Calculated properties

wurtzite ZnO (space group P63mc, hexagonal), Mn on the Zn site, neutral, 5 unpaired electrons, 1e20 defects/cm³ by HSE06 (partly with r2SCAN force constants) + T-matrix and Boltzmann transport (remark: the same calculation in r2SCAN missed its lab check; leaves out scattering by the defect's spin or reorientation) → average phonon-defect scattering rate at 1.5 THz due to the mass difference only 0.021 ns⁻¹, average phonon-defect scattering rate at 2 THz due to the mass difference only 0.073 ns⁻¹, average phonon-defect scattering rate at 3 THz due to the mass difference only 0.89 ns⁻¹, average phonon-defect scattering rate at 4 THz due to the mass difference only 2.1 ns⁻¹